With r²SCAN, we obtain for a pair of substitutional vanadium (replacing copper) and interstitial oxygen atoms in copper in Fm$\bar{3}$m (108-site supercell, 1.76 Å apart, sharing 3 host neighbours, O beside 3 Cu) an atomic magnetic moment of vanadium of 1.51 Bohr magnetons and an atomic magnetic moment of oxygen of 0.07 Bohr magnetons.